Relaxed structures from a DFT study of a Si dangling bond (backed by three Si, a centre of the Pb family) near the interface of SiO2 on Si(001)

They can include metastable forms and reference structures, such as a clean host or a free molecule. Learned potentials proposed many of the starting structures, and made any amorphous part.

A reaction's end (H7O86Si166, charge -1), relaxed in r2SCAN:
259
Lattice="12.1738 0 0 0 12.1738 0 -0.3008 0.1299 29.8115" pbc="T T T"
O 0.976 8.327 -0.001
O 5.987 6.069 0.099
Si 9.372 11.249 0.11
O 3.82 1.391 0.204
Si 2.471 8.949 0.407
Si 2.272 0.925 0.543
O 10.434 10.091 0.473
Si 4.498 5.552 0.636
Si 11.736 7.675 0.628
Si 7.129 10.566 0.629
Si 5.299 1.925 0.694
Si 11.923 3.909 0.73
Si 7.475 6.615 0.67
Si 9.574 3.285 0.891
O 9.893 0.308 1.005
Si 2.336 10.982 1.681
Si 3.532 7.34 1.822
Si 6.127 0.082 1.92
Si 7.219 8.588 1.93
Si 10.921 9.431 1.919
Si 1.131 2.437 1.951
Si 8.429 4.966 2.034
Si 12.115 5.869 1.98
Si 4.835 3.737 2.069
Si 9.676 1.396 2.215
Si 4.189 11.562 3.145
Si 5.34 8.009 3.238
Si 0.528 10.417 3.162
Si 2.934 3.142 3.316
Si 1.779 6.641 3.257
Si 9.055 9.095 3.328
Si 7.819 0.69 3.43
Si 11.595 1.784 3.448
Si 6.659 4.283 3.408
Si 10.263 5.556 3.386
Si 1.141 8.551 4.541
Si 3.561 1.221 4.562
Si 6.009 6.179 4.638
Si 4.769 9.806 4.626
Si 10.891 3.68 4.694
Si 2.379 4.919 4.722
Si 8.458 10.964 4.668
Si -0.034 12.111 4.721
Si 7.221 2.482 4.788
Si 9.668 7.346 4.758
Si 1.795 0.609 6.017
Si 5.348 1.835 6.022
Si 0.536 4.308 6.047
Si 4.219 5.529 6.036
Si 11.539 7.974 6.019
Si 2.948 9.158 5.969
Si 6.612 10.371 6.01
Si 10.277 11.56 6.046
Si 9.081 3.073 6.08
Si 7.815 6.738 6.056
Si 9.687 1.231 7.403
Si 1.158 2.455 7.368
Si 4.79 3.677 7.381
Si 8.441 4.906 7.41
Si -0.057 6.138 7.391
Si 3.588 7.356 7.372
Si 7.223 8.563 7.407
Si 10.898 9.761 7.417
Si 2.378 10.967 7.38
Si 6.003 12.196 7.381
Si 7.84 0.641 8.739
Si 11.514 1.859 8.749
Si 2.97 3.078 8.741
Si 10.281 5.527 8.744
Si 1.776 6.728 8.741
Si 6.613 4.274 8.757
Si 5.406 7.943 8.765
Si 9.062 9.15 8.769
Si 0.552 10.395 8.757
Si 4.191 11.573 8.751
Si -0.045 0.053 10.122
Si 3.582 1.248 10.096
Si 7.245 2.463 10.117
Si 10.905 3.7 10.103
Si 2.389 4.902 10.108
Si 6.004 6.098 10.128
Si 9.657 7.312 10.131
Si 1.153 8.548 10.09
Si 4.806 9.766 10.121
Si 8.454 10.998 10.105
Si 11.508 7.924 11.448
Si 1.776 0.66 11.495
Si 5.408 1.849 11.456
Si 9.074 3.107 11.469
Si 0.574 4.292 11.463
Si 4.186 5.501 11.515
Si 7.833 6.691 11.5
Si 2.97 9.14 11.451
Si 6.629 10.397 11.469
Si 10.286 11.624 11.453
Si 9.692 1.292 12.814
Si -0.013 6.111 12.823
Si 7.205 8.547 12.797
Si 10.866 9.756 12.758
Si 2.378 10.963 12.793
Si 6.017 12.224 12.837
Si 1.198 2.505 12.873
Si 4.829 3.654 12.85
Si 8.463 4.884 12.913
Si 3.557 7.347 12.861
Si 9.029 9.191 14.106
Si 0.528 10.322 14.09
Si 7.865 0.704 14.162
Si 11.514 1.906 14.19
Si 10.374 5.517 14.199
Si 5.383 7.994 14.184
Si 4.189 11.539 14.174
Si 3.051 3.042 14.267
Si 6.612 4.234 14.276
Si 1.761 6.709 14.269
Si 9.739 7.411 15.448
Si 8.347 11.006 15.444
Si -0.109 12.154 15.394
Si 5.999 6.174 15.494
Si 3.567 1.135 15.579
Si 10.963 3.705 15.633
Si 2.543 4.912 15.632
Si 1.094 8.565 15.586
Si 4.873 9.797 15.618
Si 7.199 2.378 15.694
Si 7.962 6.579 16.665
Si 10.266 11.434 16.686
Si 1.762 0.161 16.766
Si 2.878 9.425 16.834
Si 8.918 3.53 16.854
Si 0.709 4.339 16.941
Si 11.275 8.48 16.892
Si 6.491 11.008 16.893
Si 5.348 1.574 17.026
Si 4.31 5.719 17.049
H 4.843 3.008 17.128
O 8.327 5.043 17.097
O 10.771 9.979 17.26
O 2.338 10.896 17.291
O 0.392 5.803 17.59
H 10.029 0.169 17.842
H 4.783 4.628 17.935
O 7.844 7.518 17.991
O 1.234 0.827 18.158
O 1.051 3.408 18.244
O 7.047 10.109 18.202
O 3.076 8.587 18.252
O 9.242 3.094 18.41
O 11.339 7.856 18.407
Si 4.144 7.433 18.676
Si 11.7 6.352 18.836
Si 7.087 8.646 18.858
O 10.369 5.465 18.987
O 5.557 8.145 19.045
Si 1.554 2.111 19.067
Si 4.567 1.353 19.238
O 3.139 2.17 19.37
Si 9.645 4.149 19.577
O 4.346 12.009 19.837
O 3.699 6.781 20.133
O 0.401 6.33 20.179
O 5.572 2.145 20.255
O 7.89 8.747 20.264
O 0.722 1.966 20.449
O 8.361 4.647 20.399
O 10.702 3.421 20.528
H 2.121 11.032 20.6
O 6.04 5.73 20.795
O 7.975 1.478 21.094
H 2.383 7.976 21.1
O 8.686 11.141 21.13
Si 3.459 11.389 21.061
O 10.554 0.865 21.152
Si 11.488 2.196 21.19
Si 4.675 6.371 21.38
Si 6.532 2.047 21.54
Si 7.252 4.941 21.509
Si 8.118 9.687 21.554
Si 9.074 0.435 21.654
Si 0.512 6.948 21.66
O 4.172 10.078 21.696
O 1.7 8.033 21.778
O 11.295 7.67 22.048
O 6.73 3.541 22.141
O 3.355 0.338 22.233
O 5.044 7.686 22.237
O 3.961 5.243 22.296
O 6.701 9.814 22.312
O 9.187 9.08 22.59
Si 5.217 9.253 22.593
O 5.869 1.1 22.69
O 11.75 2.644 22.727
O 0.733 5.686 22.652
O 7.78 5.869 22.736
Si 4.332 1.143 23.225
O 3.871 2.687 23.178
O 9.95 4.574 23.198
Si 10.389 8.246 23.239
O 9 0.517 23.275
Si 3.848 4.241 23.562
Si 8.94 5.661 23.844
Si 10.976 3.51 23.851
O 9.74 7.036 24.112
Si 1.046 5.309 24.18
O 11.307 9.136 24.244
O 4.978 9.439 24.198
O 2.432 4.511 24.282
O 11.283 0.242 24.466
Si 9.828 0.933 24.587
O 4.24 0.465 24.704
O 10.067 2.522 24.749
O -0.116 4.32 24.743
O 5.021 4.529 24.653
O 1.116 6.663 25.046
O 1.685 12.005 24.969
O 4.788 7.062 25.142
O 8.355 5.119 25.243
Si 5.428 8.513 25.451
O 7.056 8.488 25.606
Si 0.207 12.167 25.611
Si 4.927 5.62 25.845
Si 11.18 9.381 25.847
Si 3.075 12.284 25.767
O 9.054 0.444 25.897
O 9.584 9.429 26.095
O -0.252 10.76 26.31
Si 1.112 7.378 26.49
O 2.26 8.52 26.502
O 0.299 1.327 26.572
Si 8.068 9.263 26.616
O 2.898 1.4 26.742
Si 7.735 5.074 26.726
O 6.259 5.729 26.744
O 11.863 8.146 26.664
O 3.294 11.01 26.734
O 3.657 5.245 26.754
O 7.447 10.749 26.815
O 4.818 8.987 26.88
O 7.463 3.549 27.175
Si 8.271 12.092 27.183
Si 3.32 9.482 27.254
Si 1.544 1.932 27.464
O 1.736 3.553 27.622
O 1.381 6.214 27.606
O 8.722 5.881 27.736
O 7.266 1.032 27.762
Si 2.471 5.008 27.813
O 8.171 8.473 28.022
Si 7.288 2.518 28.399
O 9.324 11.724 28.355
Si 8.74 7.148 28.782
O 3.023 9.382 28.844
O 1.264 1.212 28.89
H -0.155 4.28 29.132
O 5.895 2.62 29.236
H 6.044 10.48 29.195
O 8.566 2.798 29.342
O 3.171 5.152 29.27
O 10.272 7.416 29.314

A reaction's end (H7O86Si166, charge -1), relaxed in r2SCAN:
259
Lattice="12.1738 0 0 0 12.1738 0 -0.3008 0.1299 29.8115" pbc="T T T"
O 0.976 8.321 0
O 5.983 6.066 0.098
Si 9.371 11.245 0.112
O 3.818 1.385 0.206
Si 2.47 8.945 0.41
Si 2.269 0.918 0.545
O 10.433 10.088 0.477
Si 4.493 5.549 0.636
Si 11.737 7.672 0.634
Si 7.127 10.562 0.63
Si 5.297 1.917 0.696
Si 11.918 3.907 0.731
Si 7.47 6.612 0.675
Si 9.57 3.282 0.894
O 9.889 0.306 1.005
Si 2.333 10.978 1.685
Si 3.529 7.335 1.825
Si 6.124 0.077 1.923
Si 1.126 2.432 1.949
Si 7.215 8.585 1.932
Si 10.919 9.429 1.924
Si 8.424 4.962 2.037
Si 12.112 5.865 1.984
Si 4.831 3.733 2.067
Si 9.672 1.392 2.217
Si 4.185 11.558 3.148
Si 5.337 8.007 3.241
Si 0.524 10.415 3.167
Si 2.929 3.139 3.314
Si 1.775 6.639 3.261
Si 9.051 9.092 3.331
Si 7.815 0.687 3.433
Si 11.591 1.782 3.449
Si 6.652 4.281 3.41
Si 10.258 5.553 3.389
Si 1.135 8.548 4.546
Si 3.556 1.22 4.563
Si 6.003 6.177 4.643
Si 4.764 9.802 4.629
Si 10.885 3.677 4.696
Si 2.374 4.915 4.722
Si 8.453 10.961 4.671
Si -0.039 12.11 4.723
Si 7.214 2.48 4.789
Si 9.663 7.343 4.762
Si 1.79 0.61 6.018
Si 5.341 1.834 6.024
Si 0.531 4.307 6.048
Si 4.211 5.527 6.039
Si 11.532 7.972 6.023
Si 2.942 9.156 5.973
Si 6.605 10.369 6.013
Si 10.271 11.559 6.049
Si 9.073 3.071 6.082
Si 7.811 6.735 6.061
Si 9.677 1.23 7.405
Si 1.154 2.456 7.368
Si 4.786 3.678 7.385
Si 8.437 4.903 7.417
Si -0.064 6.136 7.394
Si 3.576 7.352 7.377
Si 7.213 8.56 7.41
Si 10.89 9.76 7.421
Si 2.37 10.967 7.38
Si 5.997 12.195 7.382
Si 7.829 0.641 8.743
Si 11.507 1.861 8.743
Si 2.966 3.079 8.743
Si 1.763 6.727 8.749
Si 6.608 4.273 8.764
Si 10.279 5.522 8.753
Si 5.395 7.937 8.767
Si 9.049 9.153 8.771
Si 0.545 10.399 8.759
Si 4.182 11.575 8.751
Si -0.062 0.058 10.116
Si 3.58 1.25 10.097
Si 7.239 2.463 10.125
Si 10.905 3.691 10.112
Si 2.384 4.902 10.115
Si 5.997 6.096 10.138
Si 9.643 7.313 10.13
Si 1.136 8.552 10.095
Si 4.794 9.763 10.115
Si 8.438 10.998 10.111
Si 2.962 9.137 11.449
Si 1.761 0.666 11.48
Si 5.403 1.844 11.465
Si 9.073 3.098 11.475
Si 0.578 4.281 11.475
Si 4.181 5.49 11.527
Si 7.828 6.686 11.51
Si 11.483 7.936 11.451
Si 6.604 10.4 11.47
Si 10.267 11.649 11.452
Si 9.641 1.285 12.842
Si -0.031 6.113 12.805
Si 7.19 8.552 12.794
Si 10.837 9.783 12.752
Si 2.348 10.967 12.771
Si 6.031 12.228 12.847
Si 1.206 2.489 12.895
Si 4.84 3.648 12.87
Si 8.46 4.873 12.913
Si 3.551 7.345 12.861
Si 8.993 9.239 14.107
Si 0.504 10.334 14.08
Si 4.156 11.562 14.132
Si 7.777 0.86 14.226
Si 11.494 1.906 14.181
Si 10.367 5.523 14.19
Si 1.736 6.711 14.243
Si 5.386 7.965 14.192
Si 3.071 3.025 14.302
Si 6.62 4.244 14.292
Si 9.723 7.442 15.406
Si 8.349 11.115 15.398
Si -0.112 12.165 15.396
Si 5.994 6.154 15.532
Si 4.775 9.778 15.548
Si 3.603 1.101 15.642
Si 10.953 3.705 15.619
Si 2.498 4.919 15.605
Si 1.056 8.561 15.559
Si 6.993 2.624 16.04
Si 7.982 6.621 16.66
Si 10.256 11.46 16.691
Si 1.756 0.129 16.783
Si 2.828 9.385 16.828
Si 6.444 10.903 16.769
Si 8.946 3.595 16.9
Si 0.684 4.334 16.93
Si 11.245 8.491 16.873
Si 5.531 0.956 17.033
H 6.373 3.628 17.031
Si 4.269 5.625 17.037
O 8.5 5.16 17.156
O 10.723 9.985 17.241
O 2.303 10.852 17.315
O 0.356 5.782 17.605
H 4.604 4.423 17.844
H 10.031 0.181 17.859
O 7.866 7.638 17.934
O 1.217 0.79 18.176
O 1.06 3.383 18.213
O 3.061 8.503 18.209
O 6.91 10.165 18.18
O 9.351 3.162 18.44
O 11.359 7.886 18.389
Si 4.126 7.354 18.662
Si 7.035 8.686 18.823
Si 11.737 6.4 18.864
Si 1.572 2.096 19.041
O 5.539 8.098 18.979
Si 4.582 1.28 19.199
O 10.404 5.559 19.154
O 3.18 2.144 19.255
Si 9.706 4.192 19.637
O 4.295 11.972 19.849
O 3.711 6.76 20.147
O 5.593 2.086 20.193
O 0.52 6.436 20.155
O 7.826 8.82 20.228
O 8.386 4.616 20.442
O 0.778 1.978 20.453
O 10.771 3.449 20.57
H 2.09 10.985 20.649
O 6.064 5.731 20.792
O 10.584 0.883 21.145
O 7.989 1.473 21.079
Si 3.428 11.366 21.092
Si 11.541 2.202 21.203
H 2.412 8.085 21.185
O 8.718 11.149 21.15
Si 4.7 6.368 21.386
Si 6.529 2.017 21.501
Si 7.251 4.914 21.52
Si 8.112 9.704 21.547
Si 9.103 0.454 21.653
Si 0.568 6.97 21.672
O 4.171 10.07 21.722
O 1.751 8.049 21.884
O 11.328 7.66 22.038
O 6.687 3.511 22.108
O 3.327 0.331 22.244
O 5.079 7.69 22.23
O 3.998 5.24 22.309
O 6.71 9.837 22.334
O 9.184 9.028 22.534
O 5.856 1.064 22.643
O 0.765 5.675 22.628
Si 5.231 9.252 22.61
O 11.794 2.622 22.751
O 7.767 5.816 22.768
Si 4.333 1.129 23.216
O 3.891 2.678 23.17
O 9.964 4.543 23.204
Si 10.392 8.226 23.213
O 9.023 0.556 23.271
Si 3.876 4.229 23.565
Si 11.009 3.499 23.862
Si 8.954 5.63 23.851
O 9.75 7.014 24.087
Si 1.076 5.309 24.162
O 11.287 9.134 24.223
O 4.985 9.424 24.213
O 2.455 4.502 24.276
O 11.294 0.22 24.464
Si 9.85 0.933 24.596
O 4.254 0.456 24.698
O -0.09 4.333 24.738
O 5.044 4.508 24.662
O 10.116 2.515 24.781
O 1.15 6.67 25.016
O 1.701 11.984 24.968
O 4.794 7.043 25.144
O 8.392 5.103 25.264
Si 5.434 8.493 25.462
O 7.062 8.473 25.611
Si 0.221 12.145 25.606
Si 11.18 9.364 25.831
Si 3.091 12.27 25.765
O 9.061 0.434 25.893
Si 4.943 5.602 25.851
O 9.588 9.412 26.096
O -0.242 10.736 26.299
Si 1.125 7.369 26.469
O 2.265 8.517 26.504
O 0.312 1.305 26.567
O 11.867 8.122 26.633
Si 8.073 9.252 26.62
O 2.908 1.386 26.738
Si 7.751 5.064 26.738
O 6.278 5.726 26.743
O 3.319 10.997 26.731
O 3.677 5.22 26.76
O 7.455 10.739 26.811
O 4.824 8.962 26.893
O 7.465 3.54 27.18
Si 8.278 12.083 27.181
Si 3.328 9.472 27.26
Si 1.554 1.916 27.461
O 1.744 3.537 27.619
O 1.389 6.196 27.577
O 7.271 1.024 27.757
Si 2.477 4.993 27.808
O 8.73 5.869 27.755
O 8.172 8.465 28.026
Si 7.288 2.506 28.401
O 9.327 11.717 28.355
Si 8.742 7.143 28.793
O 3.023 9.38 28.847
O 1.268 1.198 28.887
H -0.158 4.278 29.133
O 5.893 2.606 29.235
H 6.043 10.477 29.195
O 8.564 2.788 29.346
O 3.163 5.153 29.269
O 10.274 7.415 29.319

A reaction's end (H7O86Si166, charge -1), relaxed in r2SCAN:
259
Lattice="12.1738 0 0 0 12.1738 0 -0.3008 0.1299 29.8115" pbc="T T T"
O 0.967 8.328 -0.002
O 5.976 6.073 0.099
Si 9.361 11.248 0.118
O 3.816 1.392 0.203
Si 2.464 8.949 0.397
Si 2.264 0.933 0.536
O 10.426 10.092 0.48
Si 4.486 5.559 0.637
Si 11.726 7.675 0.622
Si 7.12 10.564 0.634
Si 5.293 1.932 0.692
Si 11.917 3.905 0.73
Si 7.466 6.621 0.661
Si 9.568 3.29 0.886
O 9.886 0.31 1.007
Si 2.331 10.984 1.67
Si 3.526 7.345 1.823
Si 6.121 0.085 1.917
Si 7.214 8.585 1.933
Si 10.916 9.427 1.921
Si 1.126 2.435 1.954
Si 8.425 4.971 2.027
Si 12.111 5.868 1.973
Si 4.827 3.741 2.068
Si 9.669 1.399 2.213
Si 4.184 11.558 3.138
Si 5.338 8.004 3.24
Si 0.528 10.411 3.158
Si 2.931 3.138 3.317
Si 1.775 6.636 3.254
Si 9.052 9.087 3.33
Si 7.815 0.685 3.428
Si 11.59 1.778 3.447
Si 6.657 4.281 3.402
Si 10.261 5.551 3.381
Si 1.141 8.544 4.539
Si 3.56 1.214 4.559
Si 6.009 6.172 4.639
Si 4.768 9.802 4.623
Si 10.891 3.675 4.69
Si 2.379 4.915 4.72
Si 8.456 10.957 4.666
Si -0.035 12.103 4.717
Si 7.219 2.478 4.783
Si 9.669 7.337 4.758
Si 1.796 0.597 6.013
Si 5.349 1.824 6.017
Si 0.538 4.296 6.044
Si 4.221 5.517 6.035
Si 11.541 7.962 6.017
Si 2.95 9.145 5.967
Si 6.612 10.36 6.008
Si 10.278 11.547 6.044
Si 9.082 3.063 6.074
Si 7.819 6.724 6.057
Si 9.69 1.22 7.395
Si 1.162 2.442 7.363
Si 4.794 3.663 7.379
Si 8.449 4.89 7.412
Si -0.051 6.125 7.388
Si 3.591 7.342 7.373
Si 7.225 8.548 7.405
Si 10.899 9.746 7.416
Si 2.379 10.953 7.375
Si 6.006 12.185 7.377
Si 7.846 0.626 8.732
Si 11.519 1.842 8.742
Si 2.977 3.058 8.738
Si 10.295 5.504 8.745
Si 1.781 6.708 8.742
Si 4.194 11.556 8.746
Si 6.621 4.253 8.756
Si 5.412 7.922 8.766
Si 9.064 9.129 8.769
Si 0.557 10.377 8.753
Si 3.588 1.228 10.094
Si 7.255 2.443 10.117
Si 10.926 3.677 10.108
Si 2.394 4.878 10.108
Si 6.01 6.073 10.13
Si 9.661 7.285 10.13
Si 1.156 8.529 10.085
Si 4.811 9.748 10.115
Si 8.461 10.984 10.096
Si -0.04 12.211 10.112
Si 11.513 7.896 11.442
Si 2.976 9.118 11.444
Si 10.295 11.604 11.443
Si 1.778 0.639 11.489
Si 5.417 1.823 11.453
Si 9.091 3.083 11.465
Si 0.599 4.253 11.481
Si 4.192 5.466 11.515
Si 7.842 6.651 11.505
Si 6.637 10.383 11.457
Si 10.88 9.737 12.743
Si 9.718 1.271 12.808
Si -0.012 6.079 12.815
Si 3.552 7.315 12.844
Si 7.218 8.528 12.77
Si 2.378 10.942 12.779
Si 6.026 12.201 12.838
Si 1.232 2.462 12.907
Si 4.832 3.616 12.857
Si 8.47 4.838 12.927
Si 7.876 0.716 14.149
Si 5.399 7.95 14.137
Si 9.044 9.158 14.084
Si 0.536 10.298 14.081
Si 11.53 1.877 14.204
Si 10.384 5.478 14.202
Si 4.178 11.543 14.164
Si 3.099 2.976 14.319
Si 6.61 4.18 14.289
Si 1.758 6.67 14.256
Si 9.747 7.381 15.437
Si 8.433 11.011 15.389
Si -0.045 12.132 15.404
Si 6.003 6.147 15.465
Si 4.817 9.736 15.537
Si 2.528 4.871 15.616
Si 1.086 8.528 15.565
Si 3.695 1.09 15.694
Si 7.171 2.322 15.746
Si 10.96 3.671 15.652
Si 7.963 6.56 16.645
Si 6.519 10.856 16.722
Si 10.325 11.413 16.692
Si 1.824 0.121 16.808
Si 2.866 9.358 16.822
Si 8.903 3.505 16.874
Si 11.28 8.44 16.89
Si 0.714 4.285 16.962
Si 4.324 5.623 16.991
Si 5.671 0.928 17.068
O 8.326 5.029 17.084
O 10.779 9.941 17.259
O 2.362 10.83 17.311
O 0.407 5.75 17.614
H 4.797 4.398 17.718
H 10.052 0.138 17.846
O 7.855 7.528 17.952
O 6.968 10.083 18.12
O 1.225 0.767 18.173
O 1.057 3.335 18.24
O 3.079 8.457 18.189
H 4.683 2.916 18.306
O 9.208 3.09 18.434
O 11.35 7.812 18.399
Si 4.148 7.314 18.648
Si 7.053 8.629 18.816
Si 11.711 6.312 18.851
O 10.377 5.432 19.005
O 5.547 8.068 18.99
Si 1.508 2.042 19.12
Si 4.627 1.696 19.215
O 3.026 2.055 19.583
Si 9.597 4.151 19.605
O 4.564 12.25 19.815
O 3.681 6.699 20.103
O 0.413 6.312 20.193
O 7.847 8.781 20.215
O 0.59 1.924 20.439
O 5.592 2.359 20.376
O 8.312 4.705 20.386
H 2.326 11.159 20.405
O 10.594 3.401 20.595
O 6.004 5.729 20.861
Si 3.634 11.541 20.94
O 7.96 1.52 21.144
H 2.366 8.007 21.065
O 8.588 11.158 21.126
O 10.497 0.83 21.213
Si 11.402 2.176 21.228
Si 4.62 6.361 21.401
Si 8.109 9.672 21.537
Si 6.547 2.134 21.629
Si 7.254 4.988 21.555
O 4.314 10.185 21.565
Si 9.006 0.427 21.693
Si 0.544 6.912 21.681
O 1.751 7.975 21.804
O 11.342 7.649 22.079
O 3.411 0.354 22.219
O 4.935 7.725 22.196
O 6.827 3.602 22.276
O 3.906 5.257 22.343
O 6.745 9.701 22.383
O 9.257 9.085 22.493
Si 5.199 9.28 22.549
O 11.706 2.647 22.75
O 0.742 5.644 22.668
O 7.806 5.971 22.728
O 5.89 1.172 22.771
Si 4.335 1.165 23.246
O 3.839 2.701 23.223
O 9.946 4.629 23.213
Si 10.417 8.27 23.23
O 8.937 0.47 23.317
Si 3.814 4.25 23.607
Si 10.932 3.526 23.862
Si 8.941 5.723 23.853
O 9.745 7.094 24.134
Si 1.017 5.295 24.211
O 11.306 9.186 24.237
O 4.915 9.469 24.153
O 2.408 4.514 24.354
O 11.248 0.285 24.475
Si 9.78 0.946 24.597
O 4.22 0.47 24.719
O 9.985 2.544 24.729
O 4.997 4.548 24.685
O -0.15 4.308 24.769
O 1.652 12.045 24.968
O 1.056 6.668 25.052
O 4.785 7.089 25.12
O 8.336 5.168 25.241
Si 5.395 8.558 25.407
O 7.024 8.541 25.57
Si 0.177 12.207 25.613
Si 3.044 0.133 25.768
Si 11.158 9.421 25.84
O 9.039 0.469 25.929
Si 4.914 5.662 25.854
O 9.558 9.47 26.072
O 11.894 10.799 26.315
Si 1.072 7.399 26.488
O 2.229 8.533 26.488
O 0.274 1.365 26.579
Si 8.043 9.286 26.593
O 2.876 1.427 26.741
Si 7.718 5.094 26.722
O 11.83 8.182 26.663
O 3.234 11.034 26.747
O 3.644 5.32 26.776
O 6.248 5.763 26.754
O 4.786 9.027 26.84
O 7.421 10.765 26.83
O 7.441 3.566 27.166
Si 3.287 9.499 27.237
Si 8.248 12.103 27.2
Si 1.527 1.966 27.461
O 1.726 3.587 27.617
O 1.348 6.242 27.614
O 8.715 5.875 27.743
O 7.245 1.045 27.782
Si 2.45 5.045 27.817
O 8.158 8.467 27.985
Si 7.275 2.538 28.395
O 9.305 11.726 28.365
Si 8.729 7.157 28.767
O 3.011 9.372 28.832
O 1.252 1.246 28.891
H -0.159 4.27 29.132
O 5.886 2.645 29.242
H 6.036 10.472 29.201
O 8.558 2.817 29.333
O 3.143 5.172 29.281
O 10.257 7.427 29.31
